DFT results

formula; case; theory; remark; activation energy relative to the separately adsorbed reactants [eV]
reaction Ni(EtCp)* + H* → Ni* + EtCpH* on Ni-terminated δ-Ni2Si(100) (axes b < a < c); EtCpH: 1-ethylcyclopentadiene; RPBE//rev-vdW-DF2; "the saddle is only one stage's, and another may be higher; DFT didn't follow the whole path"; 0.78
reaction Ru(acac)* + O* → Ru* + CH3C(O)2CHC(CH3)O* on Ru(10-11); acac: acetylacetonate; rev-vdW-DF2; "this method missed its lab check; close to its periodic image, so may depend on the cell's size; the saddle is only one stage's, and another may be higher; the barrier may be too low, as DFT didn't follow the whole path; DFT didn't follow the whole path; the saddle is mainly another motion than the bond's breaking"; 2.01
Mo(110) surface reaction step Zn(C₂H₅)₂(s) + MoO₂F₂(s) → Zn(C₂H₅)₂F(s) + MoO₂F(s), with (s) denoting an adsorbed surface species; -; RPBE//rev-vdW-DF2; "a lower path, on which other bonds change too, may exist; only an estimate, as no saddle converged"; 0.79
step in which adsorbed CH₂CH(CH)O and adsorbed O react to give adsorbed CH₂CH(C)O and adsorbed OH on Rh(211); -; rev-vdW-DF2; this method missed its lab check; 1.31
step in which adsorbed W(CO)₆ and adsorbed O react to give adsorbed W(CO)₅ and adsorbed CO₂ on W(110); -; r2SCAN+rVV10//rev-vdW-DF2; "the same calculation in rev-vdW-DF2 missed its lab check; a lower minimum lies just before the saddle; DFT didn't follow the whole path; the top lies below the separated reactants or products"; -0.01
reaction of adsorbed Ti(C₂H₅)Br₃ with adsorbed H to give adsorbed TiBr₃ and adsorbed C₂H₆ on Al-terminated γ-TiAl(110); -; RPBE//rev-vdW-DF2; a much lower path may exist; 1.12
the reaction TaF5* + AlI2* → TaF4* + AlFI2* on Al-terminated Al3Ta(110); -; r2SCAN+rVV10//rev-vdW-DF2; the same calculation in rev-vdW-DF2 missed its lab check; 0.12
the reaction Ir(cod)(Cp)* + O* → Ir(cyclo[CCH2CH2CHCHCH2CH2CH])(Cp)* + OH* on Ir(111); cod: 1,5-cyclooctadiene; rev-vdW-DF2; "this method missed its lab check; a lower path, on which other bonds change too, may exist"; 0.73
conversion of adsorbed Al(C₂H₅)₂ and adsorbed RuCl₄ into adsorbed Al(C₂H₅)₂Cl and adsorbed RuCl₃ on Al-terminated RuAl(100); -; RPBE//rev-vdW-DF2; -; 0.42
the reaction NH3* + O* → NH2* + OH* on Si-terminated tetragonal MoSi2(112); -; r2SCAN+rVV10//rev-vdW-DF2; "the same calculation in rev-vdW-DF2 missed its lab check; the surface itself rearranges; the barrier may be too low, as DFT didn't follow the whole path; a lower minimum lies just before the saddle"; 0.20
Co(0001) surface reaction step CoCl₂(s) + Si(CH₃)₃(s) → CoCl(s) + SiCl(CH₃)₃(s), with (s) denoting an adsorbed surface species; -; r2SCAN+rVV10//rev-vdW-DF2; "the same calculation in rev-vdW-DF2 missed its lab check; the saddle is only one stage's, and another may be higher; DFT didn't follow the whole path"; 1.74
*NH₃ + *O → *NH₂ + *OH on the mixed Al/Rh-terminated RhAl(110) surface; -; RPBE//rev-vdW-DF2; -; 0.87